Calculated properties

Ag3Au2Y4 (P-3m1, No. 164) by r²SCAN -> plasma frequency 3.35 eV, rms Fermi velocity 3.71 ×10⁵ m/s, resistivity times mean free path 17.8 ×10⁻¹⁶ Ω m², lowest plasma frequency 3.17 eV, highest plasma frequency 3.44 eV, resistivity times mean free path along best axis 17.4 ×10⁻¹⁶ Ω m²
In3Sr (Cmcm, No. 63) by r²SCAN -> plasma frequency 4.83 eV, rms Fermi velocity 7.88 ×10⁵ m/s, resistivity times mean free path 18.8 ×10⁻¹⁶ Ω m², lowest plasma frequency 1.77 eV, highest plasma frequency 6.29 eV, resistivity times mean free path along best axis 10.9 ×10⁻¹⁶ Ω m²
AgIn5Sn (C2/c) by r²SCAN -> plasma frequency 5.99 eV, rms Fermi velocity 9.01 ×10⁵ m/s, resistivity times mean free path 13.2 ×10⁻¹⁶ Ω m², lowest plasma frequency 5.47 eV, highest plasma frequency 6.27 eV, resistivity times mean free path along best axis 12.4 ×10⁻¹⁶ Ω m²
BaPd2SnP (P4/nmm) by r²SCAN -> plasma frequency 4.50 eV, rms Fermi velocity 5.57 ×10⁵ m/s, resistivity times mean free path 14.1 ×10⁻¹⁶ Ω m², lowest plasma frequency 3.47 eV, highest plasma frequency 4.94 eV, resistivity times mean free path along best axis 11.9 ×10⁻¹⁶ Ω m²
Cu4LaSi3 (P4/mmm, No. 123) by r²SCAN -> plasma frequency 5.54 eV, rms Fermi velocity 7.39 ×10⁵ m/s, resistivity times mean free path 12.3 ×10⁻¹⁶ Ω m², lowest plasma frequency 4.94 eV, highest plasma frequency 5.82 eV, resistivity times mean free path along best axis 11.5 ×10⁻¹⁶ Ω m²
GePd4 (Cmmm, No. 65) by r²SCAN -> plasma frequency 5.21 eV, rms Fermi velocity 6.66 ×10⁵ m/s, resistivity times mean free path 12.5 ×10⁻¹⁶ Ω m², lowest plasma frequency 4.54 eV, highest plasma frequency 5.73 eV, resistivity times mean free path along best axis 10.7 ×10⁻¹⁶ Ω m²
Cr2Ir9Ru (P4/mmm, No. 123) by r²SCAN -> plasma frequency 5.49 eV, rms Fermi velocity 4.66 ×10⁵ m/s, resistivity times mean free path 8.29 ×10⁻¹⁶ Ω m², lowest plasma frequency 3.36 eV, highest plasma frequency 6.29 eV, resistivity times mean free path along best axis 6.31 ×10⁻¹⁶ Ω m²
Pd4Sc3Sn (P4/mmm, No. 123) by r²SCAN -> plasma frequency 4.48 eV, rms Fermi velocity 4.96 ×10⁵ m/s, resistivity times mean free path 12.6 ×10⁻¹⁶ Ω m², lowest plasma frequency 3.92 eV, highest plasma frequency 5.44 eV, resistivity times mean free path along best axis 8.65 ×10⁻¹⁶ Ω m²
MoTa2W4 (R-3m, No. 166) by r²SCAN -> plasma frequency 6.04 eV, rms Fermi velocity 7.85 ×10⁵ m/s, resistivity times mean free path 11.3 ×10⁻¹⁶ Ω m², lowest plasma frequency 5.35 eV, highest plasma frequency 6.36 eV, resistivity times mean free path along best axis 10.6 ×10⁻¹⁶ Ω m²
La3IrZn3 (C2/m) by r²SCAN -> plasma frequency 2.89 eV, rms Fermi velocity 3.12 ×10⁵ m/s, resistivity times mean free path 19.3 ×10⁻¹⁶ Ω m², lowest plasma frequency 2.28 eV, highest plasma frequency 3.16 eV, resistivity times mean free path along best axis 16.3 ×10⁻¹⁶ Ω m²
In2Pd3Ti (Cmmm, No. 65) by r²SCAN -> plasma frequency 3.14 eV, rms Fermi velocity 4.20 ×10⁵ m/s, resistivity times mean free path 22.5 ×10⁻¹⁶ Ω m², lowest plasma frequency 2.17 eV, highest plasma frequency 3.67 eV, resistivity times mean free path along best axis 16.3 ×10⁻¹⁶ Ω m²
CoFeSnTa (F-43m, No. 216) by r²SCAN -> plasma frequency 2.53 eV, rms Fermi velocity 3.93 ×10⁵ m/s, resistivity times mean free path 31.1 ×10⁻¹⁶ Ω m², spin polarisation of current 99 %
RbCe2Br8 (P-1) by r²SCAN+U -> plasma frequency 0.16 eV, rms Fermi velocity 0.19 ×10⁵ m/s, resistivity times mean free path 423 ×10⁻¹⁶ Ω m², lowest plasma frequency 0.03 eV, highest plasma frequency 0.23 eV, resistivity times mean free path along best axis 208 ×10⁻¹⁶ Ω m²
L12 MnPd3 (Pm-3m, No. 221) by r²SCAN -> plasma frequency 4.12 eV, rms Fermi velocity 3.51 ×10⁵ m/s, resistivity times mean free path 12.8 ×10⁻¹⁶ Ω m²
Au4Ga3La2Pd (P-4m2, No. 115) by r²SCAN -> plasma frequency 4.54 eV, rms Fermi velocity 5.33 ×10⁵ m/s, resistivity times mean free path 14.0 ×10⁻¹⁶ Ω m², lowest plasma frequency 3.21 eV, highest plasma frequency 5.08 eV, resistivity times mean free path along best axis 11.3 ×10⁻¹⁶ Ω m²
Fe2Pd3Rh (Cmmm, No. 65) by r²SCAN -> plasma frequency 5.19 eV, rms Fermi velocity 5.33 ×10⁵ m/s, resistivity times mean free path 12.6 ×10⁻¹⁶ Ω m², lowest plasma frequency 4.97 eV, highest plasma frequency 5.50 eV, resistivity times mean free path along best axis 10.6 ×10⁻¹⁶ Ω m²